According to DFT (r2SCAN), Pr₂Rh₃Ge (R-3m, no. 166) has an electric field gradient (EFG) Vzz at rhodium nuclei of 7.90 ×10²¹ V/m², an EFG asymmetry parameter η at the Rh site of 0.63, an electric field gradient (EFG) Vzz at germanium nuclei of -3.89 ×10²¹ V/m², an EFG asymmetry parameter η at the Ge site of 0.00, a magnitude of the Ge quadrupole coupling constant of 18.4 MHz and a position of the highest-frequency peak in the germanium NQR spectrum of 3.07 MHz.